Calculated properties

single In adatom on a WSe₂ monolayer; transition-state theory on r2SCAN+rVV10 (remark: this method missed its lab check on barriers; only a scale, as the barrier is under 3 kT); rate per path of hopping in the easiest direction (250 °C) 1e+11 s⁻¹; rate per path of hopping in the easiest direction (400 °C) 1.7e+11 s⁻¹
vacant C site near the interface of Al₂O₃ on 4H-SiC(0001), in 4H-SiC, 5.9 Å from interface 2 on the C face (000-1) facing Al₂O₃, bonded to 4 Si; HSE06 (remark: one site in one model; a metastable level; this method missed its lab check); transition level above valence band of amorphous Al2O3 (-1/-2) 5.35 eV; transition level below conduction band of amorphous Al2O3 (-1/-2) 0.08 eV
β-Si₃N₄ (P6₃/m), Bi_Si center, charge 0, spin 1/2, about Cs symmetry, nucleus: Si with 4 N at 1.71 to 1.73 Å, 4.22 Å from the atom with the most spin, mean of 2 alike; r2SCAN on HSE06 geometries (remark: this charge is never the stable one); net spin on the atom (in its Voronoi cell) 0.002 electrons
tetragonal NbAl₃ (I4/mmm), D022 structure, uniaxial tension along [001] at a constant hydrostatic pressure of 4 GPa, all other stress components relaxed, stress and strain measured from the hydrostatic state; r2SCAN (remark: past the first instability in r2SCAN); true tensile stress (at 32.5% tensile strain) 35.8 GPa
uncovered rutile GeO₂(110) surface, recoil ejection of Ge from the surface, 1.07 nm² slab at 0 K, Ge launched along the outward normal from 1.09 Å below the top atom, 6 bonds to substrate O; RPBE on r2SCAN geometries (remark: not checked against measurements); frozen-atom removal energy (to take neutral Ge far away with every atom frozen) 13.74 eV
H interstitial at SiO₂/polar Al₀.₂₅Ga₀.₇₅N interfaces, 0.0 Å into the amorphous SiO2 from interface 2, the N face, (000-1), of Al0.25Ga0.75N against SiO2, bonded to 1 O at charge +1, bonded to 1 N at charge -1; HSE06 (remark: one site in one model; the H stays a proton, with its electrons on the stack's own atoms); net spin moment (charge state 0) 1 μB; length of the H atom's shortest bond, to N (charge state 0) 1.018 Å; intrinsic atomic orbital (IAO) charge of the H atom (charge state 0) 0.32 e; largest Hirshfeld spin of one atom, on Ga (charge state 0) 0.67 μB
amorphous SiO₂ surface with 4.1 OH groups per nm², band of the bend of OH bonded to Si (mixed with the Si-O stretch of OH bonded to Si; the 2nd highest in wavenumber of 3 such; 2 modes per cell), slab model with a cell area of 1.5 nm²; r2SCAN+rVV10 (remark: not checked against measurements; one small patch, and a learned potential made the glass); infrared intensity (per cell, field normal to the surface) 250 km/mol
loss of one Cl atom from adsorbed CH₃Cl to the surface, forming CH₃* and Cl*, on Si-terminated Mo₅Si₃(110); RPBE//rev-vdW-DF2 (remark: not checked against measurements); reaction energy (each species adsorbed separately) -1.79 eV
thermal AB-cycle ALD of CoSi₂ (A = Co(CH₂CHCH₂)(CO)₃, B = SiH₃N(CH₃)₂) on Si-terminated CoSi₂(111), doses: 10 Pa for 2 s then 100 Pa for 10 s, with 5 s purges; a mean-field microkinetic model on optB88-vdW//rev-vdW-DF2 (worse than guessing on published processes) (remark: this model missed its lab check; growth from the precursor alone may be false; the model has no sink for the precursor's carbon, so any that stays limits growth; unlimited, CVD-like growth from an endless supply of gas, with solid C favoured; the amount may depend on the film's assumed reach); net Co growth per cycle (400 °C) 24 atoms/nm²; net Si growth per cycle (400 °C) 49 atoms/nm²
near-interface O vacancy in HfO₂/GaAs(110), depth 3.2 Å into a-HfO₂ above interface 1, the upper GaAs(110) face, bonded to 4 Hf; HISS (remark: one site in one model; a lower structure may be missing; the same calculation in HSE06 missed its lab check); effective correlation energy U (charge +1) 0.13 eV
amorphous Ga-Zn mixed oxide with a molar Ga-to-Zn ratio of 1:5, Zn atom (with a share of the trapped electrons; neighbours O at 1.92, 1.97 and 2.11 Å; nearest metal Zn at 2.38 Å; 1.75 Å from the defect) at an O vacancy (charge 0; the missing O was bonded to 4 Zn; nearest metals Zn at 1.6 Å, Zn at 1.7 Å, Zn at 1.9 Å, Zn at 2.4 Å and Zn at 3.1 Å); r2SCAN (remark: not checked against measurements; a learned potential made the glass; with the core hole its sign may differ); initial-state Zn 1s binding-energy shift (relative to its element's mean in the defect-free film) 0.23 eV; initial-state Zn 1s binding-energy shift (relative to the same atom without the defect) 0.44 eV
bare TiN(100), surface Ti atom (bonded to 5 N, and to C of the adsorbate; 0.1 Å above the adsorbate-free surface's top heavy atom) beside the adsorbed product of the step GaEt3 → GaEt2* + Et*, coverage 0.86 per nm²; RPBE ΔSCF on r2SCAN+rVV10 geometries (remark: its lab check passed, but had no case like this; the product may have lower forms); core-level Ti 2p3/2 binding-energy shift (relative to the substrate's own line) 0.26 eV